First-principles data

compound  symmetry  system  method  remark  result
trigonal ordered WSe$_{1.5}$Te$_{0.5}$  P3m1, no. 156  -  PBE+D3(BJ)  -  atomic volume 20.9 Å³/atom
Al4P2AsSb  R3m  -  r2SCAN+D3(BJ)-ATM+SOC  -  atomic volume 22.9 Å³/atom
trigonal GeBi$_2$Sb$_2$Se$_7$  P$\bar{3}$m1, no. 164  -  rev-vdW-DF2  -  atomic volume 27.1 Å³/atom
trigonal Ga$_2$AlPSb$_2$  P3m1, no. 156  +2.25% (0001) biaxial strain  PET-MAD-S 1.6 (machine-learned potential)  -  strain energy 9.554 meV/atom; ⟨σ$_∥$⟩ (tension positive) 2.502 GPa
InAlGaSb3  Cm  -  PET-MAD-S 1.6 (machine-learned potential)  -  bulk modulus K 47 GPa
trigonal In$_2$GaP$_2$Sb  P3m1, no. 156  -  PET-OMAD-S (machine-learned potential)  -  atomic volume 26.3 Å³/atom
rock-salt VN  Fm$\bar{3}$m, no. 225  -  DFT (PBE)  -  N(E$_F$) 0.894 states/eV per atom; mean carrier speed at the Fermi energy 4.306 10⁵ m/s
tetragonal ordered Al$_{0.5}$Ga$_{0.5}$P  P$\bar{4}$m2, no. 115  -3% (001) biaxial strain  WC  -  atomic volume 19.9 Å³/atom
monoclinic Ga$_2$AlSbAs$_2$  Cm, no. 8  -  DFT (r2SCAN)  -  E$_{form}$ -0.40 eV/atom
rhombohedral Zr$_3$O  R$\bar{3}$c, no. 167  uniaxial strain ∥ [0001]: +0.5%  AM05  doubtful  average DOS within approximately ±0.2 eV of the Fermi level 0.438 states/eV per atom
hexagonal CoRu  P6$_3$/mmc, no. 194  -  BLYP  doubtful  mean carrier speed at the Fermi energy 3.030 10⁵ m/s
orthorhombic RbScHf$_2$O$_6$  Amm2, no. 38  P = 5 GPa  DFT (PBE)  -  orientationally averaged effective hole mass (harmonic average) 1.799 m_e